Simulation summary

| Compound | Symmetry | Case | Functional | Result |
|---|---|---|---|---|
| CdZn3O4 | I-42m | on the lattice of MgZn3O4 | TPSS | CBM effective mass 0.07 mₑ |
| rhombohedral Zr2Nb3N5 | R-3m | - | DFT-r2SCAN | density 7.857 g/cm³; avg. NN distance rNN 2.232 angstrom; unit cell dimension a 3.170 angstrom; c-axis lattice parameter 38.70 angstrom; average distance from the Zr site to its 6 nearest neighbors 2.257 angstrom |
| pyrite-type RuS2 | Pa-3 | +1.5% biaxial strain in the (001) plane | PET-OMat-S (machine-learned potential) | E(ε) − E(0) 8.845 meV/atom; mean in-plane stress (negative in compression) 6.128 GPa |
| orthorhombic SnSi3O8 | Immm | - | MACE-MPA-0 (machine-learned potential) | mean atomic volume 9.2 Å³ per atom |